1. ringwoodite (magnesium orthosilicate), neutral H<sub>i</sub> defect, 28-atom cell, from the pure elements: revPBE (remark: doubtful: it includes the strain energy of another functional's geometry) formation energy 4.68 eV